Calculated properties

Crystal & Symmetry & Case & Functional & Remark & Surface energy [J/m2] \\
\hline
tetragonal Hf8Si & I4/mmm, no. 139 & (100) facet, 18.6 Å slab & LDA & doubtful: it includes the strain energy of another functional's geometry & 2.34 \\
hexagonal V2AlN & P6_3/mmc, no. 194 & (11-20) facet, 7.1 Å slab & AM05 & doubtful: it includes the strain energy of another functional's geometry & 2.69 \\